DFT results

r²SCAN predicts that Ga3Ru2Ca (Cmcm) has a field gradient Vzz (Ca) of -2.77 ×10²¹ V/m², a field gradient's asymmetry (Ca) of 0.57, a quadrupole coupling size (Ca) of 2.74 MHz, a highest NQR line (Ca) of 0.566 MHz, a field gradient Vzz (Ru) of -10.2 ×10²¹ V/m² and a field gradient's asymmetry (Ru) of 0.00.

r2SCAN+U predicts that Cu2La2O5 (C2/m) has a field gradient Vzz (La) of -7.88 ×10²¹ V/m², a field gradient's asymmetry (La) of 0.71, a quadrupole coupling size (La) of 39.3 MHz, a highest NQR line (La) of 7.96 MHz, a field gradient Vzz (Cu) of 4.03 ×10²¹ V/m² and a field gradient's asymmetry (Cu) of 0.88.

r²SCAN predicts that Ba2AgPtO6 (I4/m) has a field gradient Vzz (Ag) of -4.60 ×10²¹ V/m², a field gradient's asymmetry (Ag) of 0.02, a field gradient Vzz (Ba) of -9.36 ×10²¹ V/m², a field gradient's asymmetry (Ba) of 0.01, a quadrupole coupling size (Ba) of 53.4 MHz and a highest NQR line (Ba) of 26.7 MHz.

r²SCAN gives GaCu8Ca3 (R3m) a field gradient Vzz (Ga) of -0.28 ×10²¹ V/m², a field gradient's asymmetry (Ga) of 0.00, a quadrupole coupling size (Ga) of 1.15 MHz and a highest NQR line (Ga) of 0.575 MHz.

r2SCAN+rVV10 predicts that CaBi2O4 (R-3m) has a field gradient Vzz (Ca) of 3.34 ×10²¹ V/m², a field gradient's asymmetry (Ca) of 0.00, a quadrupole coupling size (Ca) of 3.30 MHz, a highest NQR line (Ca) of 0.706 MHz, a field gradient Vzz (Bi) of -92.9 ×10²¹ V/m² and a field gradient's asymmetry (Bi) of 0.00.

r²SCAN predicts that ZnPtPd2 (P4/mmm) has a field gradient Vzz (Pd) of 3.70 ×10²¹ V/m², a field gradient's asymmetry (Pd) of 0.00, a quadrupole coupling size (Pd) of 59.0 MHz, a highest NQR line (Pd) of 17.7 MHz, a field gradient Vzz (Zn) of -1.12 ×10²¹ V/m² and a field gradient's asymmetry (Zn) of 0.00.

r2SCAN+U predicts that InNiTlF6 (P312) has a field gradient Vzz (Tl) of -6.00 ×10²¹ V/m², a field gradient's asymmetry (Tl) of 0.00, a field gradient Vzz (Ni) of 0.43 ×10²¹ V/m², a field gradient's asymmetry (Ni) of 0.00, a quadrupole coupling size (Ni) of 1.69 MHz and a highest NQR line (Ni) of 0.847 MHz.

r2SCAN+rVV10 predicts that Fr3Rb2O8 (C2/m) has a field gradient Vzz (Rb) of -6.89 ×10²¹ V/m², a field gradient's asymmetry (Rb) of 0.51, a quadrupole coupling size (Rb) of 22.2 MHz and a highest NQR line (Rb) of 11.6 MHz.

r²SCAN predicts that Mg4RhPdGe2 (P-6m2) has a field gradient Vzz (Rh) of 2.97 ×10²¹ V/m², a field gradient's asymmetry (Rh) of 0.00, a field gradient Vzz (Pd) of 5.21 ×10²¹ V/m², a field gradient's asymmetry (Pd) of 0.00, a quadrupole coupling size (Pd) of 83.1 MHz and a highest NQR line (Pd) of 24.9 MHz.

r²SCAN gives Cu3LaSi2 (C2/m) a field gradient Vzz (La) of -2.33 ×10²¹ V/m², a field gradient's asymmetry (La) of 0.96, a quadrupole coupling size (La) of 11.6 MHz and a highest NQR line (La) of 2.24 MHz.

r2SCAN+rVV10 gives BiSrSb2 (P4/mmm) a field gradient Vzz (Sr) of -1.59 ×10²¹ V/m², a field gradient's asymmetry (Sr) of 0.00, a quadrupole coupling size (Sr) of 11.7 MHz, a highest NQR line (Sr) of 1.95 MHz, a field gradient Vzz (Bi) of 39.6 ×10²¹ V/m² and a field gradient's asymmetry (Bi) of 0.00.

r²SCAN gives Ba2H3F (Pmc21) a field gradient Vzz (F) of -0.99 ×10²¹ V/m² and a field gradient's asymmetry (F) of 0.31.